With r2SCAN+rVV10, we obtain for the band of the skeletal bend at C bonded to three C and Hf (mixed with the C-C stretch of CH3 bonded to C; the higher in wavenumber of 2 such; 2 modes per cell) at the reacting site after the step O-H* + Hf(MeCp)2Me(OMe) → O-Hf(MeCp)Me(OMe)* + MeCpH on hydroxylated α-cristobalite SiO2(101) (single silanols, 4.9 OH/nm²) (lateral cell size 1.6 nm²) (remark: such values missed their lab check in r2SCAN+rVV10; the product may have lower forms) an intensity-weighted ⟨ν̃_harm⟩ of 641 cm-1 and a harmonic frequency with H replaced by D of 575 cm-1.